Computed values

| crystal | symmetry | system | method | remark | surface energy σ [J m⁻²] |
|---|---|---|---|---|---|
| monoclinic Cs2RbGaOS2 | P21/c, no. 14 | (10-1)-oriented surface | r2SCAN meta-GGA | - | 0.24 |
| monoclinic Ba5YO6 | C2/m, no. 12 | (001)-oriented surface | r2SCAN meta-GGA | - | 0.44 |
| trigonal La2WO6 | P31c, no. 159 | (0001)-oriented surface | r2SCAN meta-GGA | may be polar | 1.62 |
| trigonal Si5C2N4 | P31m, no. 157 | (10-10)-oriented surface | r2SCAN meta-GGA | may be polar | 3.19 |